{"compound": "γ-molybdenum monocarbide", "space_group": "No. 187", "system": "Ru incorporated on the Mo sublattice, substituted fraction x = 1/18", "method": "r²SCAN+SOC", "density of states within about 0.4 eV of the Fermi level [states/eV per atom]": 0.194}
{"compound": "La₂AlSi", "space_group": "No. 26", "system": "As incorporated on the Si sublattice, substituted fraction x = 1/8", "method": "GAM", "density of states within about 0.4 eV of the Fermi level [states/eV per atom]": 1.052}
{"compound": "MnFeGe", "space_group": "No. 157", "system": "Pb incorporated on the Ge sublattice (next to 6 Fe and 3 Mn), substituted fraction x = 1/9", "method": "DFT-r2SCAN", "density of states within about 0.4 eV of the Fermi level [states/eV per atom]": 0.518, "spin polarisation near the Fermi level [%]": -52.75, "largest spin moment on one atom [μB]": 3.463}
{"compound": "Ir₂HgO₆", "space_group": "No. 162", "system": "neutral Ir vacancy, 27-site supercell", "method": "DFT-r2SCAN", "density of states within about 0.4 eV of the Fermi level [states/eV per atom]": 0.598, "spin polarisation near the Fermi level [%]": -6.06, "largest spin moment on one atom [μB]": 0.307}
{"compound": "La₃Co₃Sb", "space_group": "No. 176", "system": "Pb incorporated on the Sb sublattice, substituted fraction x = 1/4", "method": "HSE12s", "remark": "doubtful: the cell isn't fully relaxed", "density of states within about 0.4 eV of the Fermi level [states/eV per atom]": 0.633, "spin polarisation near the Fermi level [%]": 2.49, "net spin moment of the cell [μB]": 17.28, "largest spin moment on one atom [μB]": 2.424}
{"compound": "UFeGa", "space_group": "P-62m", "method": "DFT (LDA)", "density of states within about 0.4 eV of the Fermi level [states/eV per atom]": 1.704, "largest spin moment on one atom [μB]": 0.000}
{"compound": "ZrSnS₃Se", "space_group": "No. 8", "system": "Br incorporated on the S sublattice (site 4 of 6), dopant: Br, 8.33%", "method": "DFT-PBEsol", "density of states within about 0.4 eV of the Fermi level [states/eV per atom]": 0.193}
{"compound": "ScMnGe", "space_group": "No. 129", "method": "DFT-PBEsol", "density of states within about 0.4 eV of the Fermi level [states/eV per atom]": 0.760, "spin polarisation near the Fermi level [%]": -10.21, "largest spin moment on one atom [μB]": 2.125}
{"compound": "Hf₃TiS₄Se₄", "space_group": "No. 164", "method": "rVV10", "density of states within about 0.4 eV of the Fermi level [states/eV per atom]": 0.197}
{"compound": "ε-FeSi-type nickel monosilicide", "system": "Ru incorporated on the Si sublattice, substituted fraction x = 1/16", "method": "DFT-PBEsol", "density of states within about 0.4 eV of the Fermi level [states/eV per atom]": 0.371}
{"compound": "La26As13Te12Br", "space_group": "R3", "method": "DFT (LDA)", "density of states within about 0.4 eV of the Fermi level [states/eV per atom]": 0.491}
{"compound": "palladium ditelluride", "space_group": "No. 164", "method": "DFT (LDA)", "density of states within about 0.4 eV of the Fermi level [states/eV per atom]": 0.491}
{"compound": "Ca2Zn3GaGe4", "space_group": "P-4m2", "system": "neutral C interstitial, 30-atom cell", "method": "DFT-PBEsol", "density of states within about 0.4 eV of the Fermi level [states/eV per atom]": 0.244}
{"compound": "PtAu₇", "space_group": "No. 225", "system": "neutral Au interstitial, 32-site supercell", "method": "DFT-HSE06", "density of states within about 0.4 eV of the Fermi level [states/eV per atom]": 0.214}
{"compound": "Zr₂TiNb₂N₅", "space_group": "No. 107", "system": "C incorporated on the N sublattice (next to 2 Nb and 4 Zr), substituted fraction x = 1/25", "method": "DFT-HSE06", "density of states within about 0.4 eV of the Fermi level [states/eV per atom]": 0.319}
{"compound": "Ba₃FeSb₂O₆", "space_group": "No. 164", "system": "neutral Sb vacancy, 36-site supercell", "method": "DFT-r2SCAN", "remark": "not the ground state", "density of states within about 0.4 eV of the Fermi level [states/eV per atom]": 0.267, "spin polarisation near the Fermi level [%]": -28.83, "net spin moment of the cell [μB]": 11.04, "largest spin moment on one atom [μB]": 3.550}
{"compound": "YScIr", "space_group": "P31m", "method": "r²SCAN+SOC", "density of states within about 0.4 eV of the Fermi level [states/eV per atom]": 0.916}
{"compound": "Ba2Ti5O9", "space_group": "P4/mmm", "method": "HSE12s", "density of states within about 0.4 eV of the Fermi level [states/eV per atom]": 0.255}
{"compound": "Sn₃Ge₂S₂Se₈", "space_group": "No. 164", "method": "HSE03", "density of states within about 0.4 eV of the Fermi level [states/eV per atom]": 0.142}
{"compound": "D03 triiron aluminide", "method": "r²SCAN+rVV10", "density of states within about 0.4 eV of the Fermi level [states/eV per atom]": 0.758, "spin polarisation near the Fermi level [%]": -54.80, "largest spin moment on one atom [μB]": 2.626, "expt.": "ordered moment 1.46 μB (D03, for Fe, 298 K, A site, neutron diffraction)"}
{"compound": "Pt₃Bi₂Se₂", "space_group": "No. 199", "system": "Pd incorporated on the Pt sublattice, substituted fraction x = 1/12", "method": "TM", "density of states within about 0.4 eV of the Fermi level [states/eV per atom]": 0.264}
{"compound": "Hf₂ZrSn₂Se₁₀", "space_group": "No. 2", "system": "neutral Zr on the Hf site, 30-site supercell", "method": "HSE06+D3(BJ)", "remark": "doubtful: the average over energy may be far from the value at the Fermi level itself, and can even change the other way", "density of states within about 0.4 eV of the Fermi level [states/eV per atom]": 0.093}
{"compound": "Cu₃Se₂Cl₂", "space_group": "No. 199", "method": "v2-sregTM", "density of states within about 0.4 eV of the Fermi level [states/eV per atom]": 0.865}
{"compound": "TiV2WSi8", "space_group": "P2", "system": "neutral Si vacancy (site 1 of 8), 36-atom cell", "method": "DFT-HSE06", "density of states within about 0.4 eV of the Fermi level [states/eV per atom]": 0.286}